DFT results

* amorphous gallium zinc oxide with an atomic Ga:Zn ratio of 2:1, Ga atom (bonded to 4 O at 1.81 to 1.87 Å) (the 3rd highest in coupling of 3 such), pristine structure from quench run 5: HSE06 on r²SCAN geometries (remark: such values missed their lab check; a learned potential made the glass) nuclear quadrupole coupling constant C_Q of ⁷¹Ga -14.2 MHz
* amorphous gallium zinc oxide with an atomic Ga:Zn ratio of 5:1, Ga atom (bonded to 5 O; to 4 O without the defect; 2.61 Å from the defect) at interstitial H (charge -1; as a hydroxyl; nearest metals Ga at 2.3 Å, Ga at 2.4 Å, Ga at 2.6 Å, Zn at 2.7 Å and Ga at 3.1 Å): LAK on r²SCAN geometries (remark: such values missed their lab check; a learned potential made the glass; metals trap two of the electrons) nuclear quadrupole coupling constant C_Q of ⁷¹Ga -21.9 MHz